bare molybdenum(110) versus amorphous SiO2, OH coverage 4.1 nm⁻², initial uptake of bis(cyclopentadienyl)dihydridomolybdenum after the inhibitor acetylacetone (enol) (100 Pa; a full layer wherever it stays), precursor at 10 Pa by transition-state theory on rev-vdW-DF2//r²SCAN+rVV10 (no better than guessing on published processes) (remark: this method missed its lab check on sticking probabilities; first steps on ideal surfaces, not a film's selectivity; one patch of a glass that a learned potential made; the limits are for a further step that takes 1 s or no time; the slab has a lower form; this approach missed its lab check on selectivity; uptake on Mo(110) may be too high; uptake on SiO2 may be too high) -> lower bound on the base-10 logarithm of the uptake rate on Mo(110) relative to SiO2 at 150 °C -37.6, lower bound on the base-10 logarithm of the uptake rate on Mo(110) relative to SiO2 at 250 °C -30.6, upper limit of log10(R_Mo(110)/R_SiO2) for uptake at 150 °C -34.6, upper limit of log10(R_Mo(110)/R_SiO2) for uptake at 250 °C -28.2